Formula; Space group; Case; Method; Remark; Result
initially bare Cu(111), then modified (added Cl: 18.2 per nm²); -; recoil ejection of CuCl from the surface, kick along the outward normal to the group CuCl as a whole with ligands that it shared with its neighbours, which has 1 Cu-Cu, 3 Cu-Cl and 2 Cl-Cu bonds to the surface and whose Cu lies 1.75 Å below the highest atom, 0.66 nm² cell at 0 K; PBEsol on r2SCAN geometries; the same calculation in r2SCAN missed its lab check on differences between elements' cohesive energies; frozen-geometry removal energy E_rem of neutral CuCl 3.77 eV
elementary step SiH4(ad) → SiH3(ad) + H(ad) on acac-modified Mo(110) (ligand density 1.7 nm⁻²); -; 1.75 nm² cell, acac: acetylacetonate; rev-vdW-DF2; "not checked against measurements; the layer rearranges into a higher form than its reference, and a lower one may exist; an adsorbed state may be short-lived; it may split as it lands; the search may have missed a lower arrangement of the layer"; surface reaction energy ΔE, each adsorbate in its own cell -0.62 eV
non-crystalline In-Zn oxide of metal composition In:Zn = 1:1; -; In atom (bonded to 5 O at 2.07 to 2.20 Å), melt-quench model no. 5, without defects; LAK on r2SCAN geometries; "such values missed their lab check, which had only other elements; a learned potential made the glass"; ¹¹⁵In NQCC (C_Q) -80 MHz
gaseous Hf(EtCp)(NMe2)3; -; name: tris(dimethylamido)(ethylcyclopentadienyl)hafnium; G0W0@ωB97X-D3(BJ)//ωB97X-D3(BJ); not checked against measurements; "negative of the energy of occupied level 25 relative to vacuum, counted from the highest, degenerate levels grouped 26.6 eV; negative of the energy of occupied level 26 relative to vacuum, counted from the highest, degenerate levels grouped 26.9 eV; negative of the energy of occupied level 27 relative to vacuum, counted from the highest, degenerate levels grouped 39.1 eV"
bare wurtzite ZnO(10-10); -; ordered monolayer of the sulfonic acid C4H10O3S (R-SO3H → RSO3* + H*, R = butyl, H* on a surface anion), 2.39 molecules per nm², 2 per cell; BEEF-vdW on rev-vdW-DF2 geometries; "this kind of calculation missed its lab check; such changes were mostly too negative"; ΔWF upon coating (vacuum-level offset, band bending not included) 0.24 eV
non-crystalline GeSe2; -; reaction Se-Se + H2 → Se-H + H-Se of one molecule with one Se-Se bond, representative site, Se–Se bond 2.34 Å, attacked Se bound to 1 Se and 1 Ge, leaving Se bound to 1 Se and 1 Ge at 102° to the bond; PBE0-D3(BJ) on r2SCAN+rVV10 geometries; "not checked against measurements; a learned potential made the glass"; encounter complex energy relative to the infinitely separated molecule and glass 0.04 eV
α-cristobalite SiO2(101) slab bearing 4.9 single silanols (≡Si-OH) per square nanometer of surface; -; band of the bend of OH bonded to Hf and Si (one mode per cell) at the reacting site before the step O-HfCl3* + iPrOH → O-HfCl2(OiPr)* + HCl (earlier: HfCl4 binds at O-H and loses Cl as HCl), in-plane cell area of 1.6 nm²; DFT (PBEsol); such values missed their lab check in r2SCAN+rVV10; vibrational frequency in the harmonic approximation 1143 cm^-1
amorphous GeO2; -; reaction Ge-O + CH3OH → Ge-OCH3 + H-O of one molecule with one Ge-O bond, at one 1.77 Å bond picked for a low product, with the attacked Ge bonded to 4 O, and the leaving O to 2 Ge at an angle of 111° to the bond; r2SCAN+rVV10; "barely checked against measurements; a learned potential made the glass; other bonds change too; probably about 0.2 eV too low, to judge by coupled cluster on molecules; the attacked bond doesn't fully break"; "energy of the transition state with respect to the separated reactants (free molecule and glass) -0.13 eV; activation barrier ΔE‡ referenced to the molecule's most stable precursor state at the bond 0.92 eV"
OH-terminated α-Al2O3(0001) with 15.3 bridging OH nm⁻²; -; "band of the O-H stretch of weakly hydrogen-bonded OH bonded to two Al (the higher in wavenumber of 2 such; one mode per cell) at the reacting site before the step O-SiMe3* + TiCl4 → O-TiCl3* + SiMe3Cl (earlier: SiMe3(NMe2) binds at O-H and loses NMe2 as HNMe2), in-plane cell area of 1.4 nm²"; DFT (PBEsol); "not checked against measurements; rough, from few k-points"; infrared intensity per cell, sum of the two in-plane polarizations 18 km/mol
the aqueous cleavage of the Ge-Ge bond of Ge(OH)2F-GeH3 (a cluster model of germanium) by HF2⁻; -; 3 further explicit waters, etchant at 1 mol/L, associative path; r2SCAN-D4/SMD//B3LYP-D4; this method missed its lab check; Gibbs free energy of the product complex relative to the separated reactants at 25 °C -10.4 kJ/mol
4H-SiC(0001) slab whose top Si atoms each carry one OH; -; ordered monolayer of the silanetriol C11H26O3Si (O-H* + R-Si(OH)3 → O-Si(OH)2R* + H2O, R = undecyl), 3.49 × 10¹⁴ molecules/cm², 2 per cell; BEEF-vdW on rev-vdW-DF2 geometries; "not checked against measurements; on the hexagonally stacked one of this polytype's two terraces; the silanes aren't cross-linked"; SAM formation energy per molecule vs the unfunctionalized surface and gas-phase precursor (negative if exothermic) -0.75 eV
initially clean buckled-dimer Si(100)-p(2×2) with 13.5 F atoms added per nm²; -; one impact of a neutral 25 eV H atom, incident along the surface normal, on a trajectory passing 0.72 Å from the F atom 1.0 Å above the top and 1.81 Å from the Si atom 0.2 Å below the top, substrate at 0 K, at the moment of maximum force on the projectile; r2SCAN meta-GGA; "not checked against measurements; one trajectory, not a mean"; E_pot − E_pot(slab at rest, projectile at ∞) 14.81 eV
single nitrogen adatom on a bare GaAs(110) surface; -; -; rev-vdW-DF2; "the same calculation in r2SCAN+rVV10 missed its lab check on barriers; the adatom is metastable, as it's lower once it enters or rearranges the surface; it may sink or react before it hops"; activation energy for adatom hopping along the easiest direction 0.777 eV
α-AlF3(01-12), five-coordinated site; -; "ligand transfer F* + SiCl4 → Cl* + SiFCl3, which hands Cl to a top Al atom (originally bonded to 5 F; already with 1 Cl in place of as many F), surface area of 1.92 nm² per cell"; RPBE//r2SCAN+rVV10; "not checked against measurements; other bonds change too"; E(adsorbed products) − E(separated reactants) 1.39 eV
a-InGaZnO (In:Ga:Zn = 5:1:3); -; "In atom (bonded to 4 O; to 5 O without the defect; 2.51 Å from the defect) at an O vacancy (charge +2; the missing O was bonded to 3 In and 1 Zn; nearest metals Zn at 2.2 Å, In at 2.4 Å, In at 2.5 Å, In at 2.6 Å and In at 3.0 Å)"; r2SCAN meta-GGA; "such values missed their lab check, which had only other elements; a learned potential made the glass"; "¹¹⁵In NQCC (C_Q) -294 MHz; asymmetry parameter η of the electric field gradient tensor 0.25"
gallium oxide (Ga2O3); #12; isostructural with β-Ga2O3, b < c < a setting, β = 104°, uniaxial deformation normal to (010) without Poisson relaxation; r2SCAN meta-GGA; "not checked against measurements; in r2SCAN an instability sets in before the peak"; "theoretical strength σ_th without Poisson contraction (uniaxial strain, first Cauchy stress peak) 34.3 GPa; ε_eng at peak tensile stress 21 %; ideal strength normalized by the longitudinal modulus 0.097"
O-deficient site (V_O) with added H close to the a-HfO2/a-Al2O3 interface; -; within non-crystalline Al2O3, 0.9 Å from interface no. 1; r2SCAN meta-GGA; "one site in one model; a metastable level in HSE06; the glass itself may hold the carrier; the passivant doesn't stay bonded at the defect; includes a wider rearrangement of the stack; its depth differs with its charge; the same calculation in HSE06 missed its lab check"; thermodynamic charge-state transition energy (+2/+1) measured from the valence band top of amorphous HfO2 0.18 eV
O-deficient site (V_O) with added H close to the a-ZrO2/a-Al2O3 interface; -; within non-crystalline ZrO2, 0.6 Å from interface no. 1; TASK; "one site in one model; shallow levels aren't counted; the passivant doesn't stay bonded at the defect; a nearby site is lower; a lower state of another sort isn't counted; includes a wider rearrangement of the stack; its depth differs with its charge"; "thermodynamically stable charge state with E_F at the valence band maximum of amorphous ZrO2 3 e; most stable charge state when E_F lies at the CBM of a-ZrO2 -1 e"
a-Si3N4 with 4.3 NH2/nm² and 4.3 NH/nm²; -; "etch step (*N)SiF3 + HF(g) → *NH + SiF4(g) (HF breaking the last Si-N back bond, with a neighbouring group of the surface as the proton's relay; once the site has reacted with 2 HF), reaction site: Si, initial bonds to F: 1.57, 1.58 and 1.59 Å, to N: 1.68 Å, bond broken: 1.68 Å, cell area: 1.16 nm²"; HSE06-D3(BJ)//r2SCAN+rVV10; "one patch of a glass that a learned potential made; one site of one small amorphous model; the reference surface relaxed to a lower form; the surface is metastable, as it has a lower form"; "theoretical initial thin-slab band gap including surface states 4.88 eV; highest occupied level of the slab relative to the vacuum level before reaction -5.74 eV; slab conduction band minimum (CBM) including surface states, relative to vacuum, before reaction -0.86 eV"
CH3CH2NH2 adsorbate on the Co/Si-terminated CoSi2(110) facet; -; -; optB88-vdW//rev-vdW-DF2; the same calculation in rev-vdW-DF2 missed its lab check on binding energies; "ΔG_ads (harmonic approximation, 200 °C, 10 Pa) 0.01 eV; ΔG_ads (harmonic approximation, 300 °C, 10 Pa) 0.27 eV; ΔG_ads (harmonic approximation, 400 °C, 10 Pa) 0.52 eV"
Mo diffusion along the coincidence interface of Rh(111) with Al-terminated α-Al2O3(0001); -; matched at 3:1 surface cells, rotated by 30°, Al2O3 strained by -2.2% and -2.2%; DFT (PBEsol); "the same calculation in r2SCAN missed its lab check; an idealized interface; the cell's two interfaces act on each other across the thin layer"; "Q ∥ [-101] (incl. any defect formation) 2.85 eV; Q ∥ [1-21] (incl. any defect formation) 2.85 eV; change in diffusion activation energy from bulk to boundary (direction of lowest activation energy) -1.38 eV; activation energy in the easiest direction minus the bulk value, plus the segregation energy -1.67 eV"
monoclinic HfO2; P21/c; La on Hf's site next to S on O's site, charge 0, spin 1/2, on the O site with 3 Hf at a mean 2.08 Å, about C1 symmetry, nucleus: O with 3 Hf at 2.06 to 2.24 Å and 1 S at 2.32 Å, 2.32 Å from the atom with the most spin; HSE06 hybrid DFT; this charge is never the stable one; "¹⁷O principal hyperfine coupling constant (smallest in magnitude) -8.66 MHz; ¹⁷O HFC principal value A_ii (second largest in magnitude) -9.52 MHz; largest-magnitude principal value of the ¹⁷O hyperfine tensor -159 MHz; core contribution to the ¹⁷O Fermi contact term 42.9 MHz"
amorphous In-Ga-Zn oxide (In:Ga:Zn = 1:2:1); -; "O atom (bonded to 1 Ga and 2 Zn; 3.99 Å from the defect) at an O vacancy (charge 0; the missing O was bonded to 1 In, 1 Ga and 1 Zn; nearest metals Ga at 1.6 Å, Zn at 1.8 Å, In at 2.5 Å, Zn at 3.2 Å and Ga at 3.3 Å)"; HSE06 on r2SCAN geometries; "such values missed their lab check; a learned potential made the glass"; NQCC C_Q for ¹⁷O 5.45 MHz
O vacancy near the amorphous SiO2/β-Ga2O3(-201) interface; -; d = 1.3 Å from interface 2 into a-SiO2, local coordination 2 × Si; HSE06 hybrid DFT; "one site in one model; this method missed its lab check"; "(+2/0) charge-state transition level above the valence-band edge of β-Ga2O3 3.31 eV; transition level below conduction band of β-Ga2O3 (+2/0) 0.89 eV; thermodynamic charge-state transition energy (+2/0) measured from the valence band top of amorphous SiO2 3.70 eV; E_C − E_t (+2/0, a-SiO2) 3.77 eV"
GaN(10-10) (bare); -; band of the C-H stretch of CH3 bonded to N (one mode per cell) at the reacting site after the step Hf(NMe2)4 → Hf(NMe2)3* + NMe2*, in-plane cell area of 1.0 nm²; rev-vdW-DF2; the product may have lower forms; average length of the bonds undergoing the stretching vibration 1.100 Å
RhCl3* + H* → RhCl2* + HCl* on Al/Rh-terminated RhAl(110) with 11.9 H·nm⁻² preadsorbed; -; in-plane cell area 1.01 nm²; rev-vdW-DF2; "this method missed its lab check on clean surfaces' barriers; it may split as it lands; the layer rearranges into a higher form than its reference, and a lower one may exist"; E_a relative to separately adsorbed reactants 1.70 eV
oxygen at an interstitial site near the junction of orthorhombic-phase Hf0.5Zr0.5O2(100) and amorphous SiO2; -; 1.6 Å into the orthorhombic Hf0.5Zr0.5O2 from interface 2, bonded to 2 Hf + 1 O + 1 Zr at charge +2, bonded to 1 Hf + 2 Zr at charge -2, Fermi level at the VBM of orthorhombic Hf0.5Zr0.5O2, against O2 molecules; HISS; "one site in one model; not checked against measurements"; "formation energy, charge state +1 -0.56 eV; formation energy, charge state 0 0.92 eV"
the aqueous oxidation of the Si-Si bond of Si(OH)F-Si on an edge of a ten-atom cage cut from silicon and capped with H, as on a (100) face (a cluster model of silicon) by H2O2 with F⁻; -; 3 further explicit waters, etchant at 1 mol/L, its parts already together, multistep oxidation; PBE0-D3(BJ)/SMD//B3LYP-D4; this method missed its lab check; "ΔG‡ at 25 °C (maximum rise in G from the reactants or any prior minimum) 37.1 kJ/mol; base-10 logarithm of the per-bond Eyring rate in s⁻¹ at 25 °C and a pre-associated etchant concentration of 1 mol L⁻¹ 6.3"
zircon-type hafnium silicate; -; B–Ti complex (B_Si–Ti_Hf), charge 0, spin 1/2, about Cs symmetry, nucleus: Hf with 8 O at 2.09 to 2.31 Å, 2.31 Å from the atom with the most spin; PBEsol on HSE06 geometries; "hardly checked against measurements for such a metal; a lower, rearranged state exists; the isotropic part lacks core polarization"; "isotropic component of the ¹⁷⁷Hf hyperfine tensor -13.0 MHz; dipolar ¹⁷⁷Hf hyperfine coupling constant T (A∥ = a_iso + 2T) -0.49 MHz"
amorphous In-Ga oxide (In:Ga = 1:1); -; "O atom (bonded to 1 In and 2 Ga; 2.74 Å from the defect) at interstitial H (charge -1; as a hydroxyl; nearest metals Ga at 2.3 Å, Ga at 2.5 Å, In at 2.6 Å, Ga at 2.6 Å and In at 2.9 Å)"; HSE06 on r2SCAN geometries; "such values missed their lab check; a learned potential made the glass; metals trap two of the electrons, and in HSE06 such forms are almost never as stable as charge +1; includes a lasting rearrangement of the glass"; NQCC C_Q for ¹⁷O 6.19 MHz
HfF4(100) with one added HfF4 unit; -; reaction HfBr4* → HfBr4(g) at the added Hf atom (originally bonded to 6 F), surface area of 1.52 nm² per cell; ωB97M-V//r2SCAN+rVV10; "not checked against measurements; a state may be metastable"; etch product desorption energy 1.59 eV
cleavage of the Si–Ge bond by aqueous F⁻ in the SiH2(GeH3)-GeH3 cluster model of SiGe; -; 2 additional explicit water molecules, 1 M etchant, associative pathway, not the lowest path found; PBE0-D3(BJ)/SMD//B3LYP-D4; "this method missed its lab check; rough, as a constrained structure stands in for a saddle; ωB97M-V's barriers for Ge and SiGe are far above those from measured etch rates"; ΔG‡ at 25 °C (maximum rise in G from the reactants or any prior minimum) 74.1 kJ/mol